DFT results

[ωB97X-D3(BJ)] reaction of In(CH3)3 with SiH2Cl2 to form In(SiHCl2)(CH3)2 and CH4 in the gas phase: r(In–Si) for the bond formed in the first product = 2.55 Å, In–Si Mayer bond order in the first product (new bond) = 0.85, net atomic charge of In in the first product by Hirshfeld partitioning = 0.51 e, newly formed H–C bond distance in product 2 = 1.10 Å, H–C Mayer bond order in the second product (new bond) = 1.00